DFT results

Cl2ITl3 (P-6m2, no. 187) by MACE-MPA-0 (machine-learned potential) => lowest optical phonon at the zone centre (negative if imaginary) 18.72 cm⁻¹
SrGa2Al2 (Imm2), neutral Ga vacancy (5-fold site), 25-atom cell, from the pure elements by PET-OMAD-S (machine-learned potential) => formation energy 1.13 eV
CrMo3N4 (P-6m2, no. 187), substitutional Cu impurity at the Cr site (Cu_Cr), substitution level 1/4 by WC (remark: doubtful: it includes the strain energy of another functional's geometry) => substitution energy 2.78 eV
cesium hexachloroplumbate(IV) (I4/mmm, no. 139) by GGA-PBEsol => electron effective mass 0.46 electron masses
LiSSbSe (Pm, no. 6) by PET-OMat-S (machine-learned potential) => formation energy -0.63 eV per atom
ZnAl2O4 spinel (Fd-3m), Ge substituting for Al, 1 in 8 by r²SCAN => substitution energy 6.59 eV
Au4BiInPd2 (P4/mmm, no. 123) by GGA-PBEsol => volume 17.9 Å³ per atom
GaIn2N7Sc2Y2 (Imm2, no. 44) by PET-OMat-S (machine-learned potential) (remark: doubtful: the cell and its end members may not have kept one structure) => energy of mixing from Y2Sc2In3N7 and Y2Sc2Ga3N7 in the Imm2 structure 17.31 meV/atom
ordered Ga0.2Al0.8Sb (Imm2, no. 44), (010) facet, 10.9 Å thick layer by GGA-PBEsol => calculated smallest direct gap 1.105 eV; vs measured: Ga0.2Al0.8Sb (alloy, F-43m): band gap = 1.49 eV (300 K, cast ingot, p-type 8.6e17 to 2.8e18 cm-3, optical)
AuInSn2 (P-6m2, no. 187) by PET-MAD-S 1.6 (machine-learned potential) => shear modulus (Hill average) 12.71 GPa, Young's modulus (Hill average) 35.63 GPa, elastic constant C11 84.20 GPa, elastic constant C12 49.70 GPa, elastic constant C13 48.57 GPa, elastic constant C33 78.35 GPa
AuSn3 (P4/mmm, no. 123), (110) facet, 6.3 Å thick layer by GGA-PBEsol => calculated band gap 0.00 eV
3R-WS2 (R3m), sheet, 3 layers by PET-OMat-S+D3(BJ) (machine-learned potential) => cleavage energy 0.57 J/m²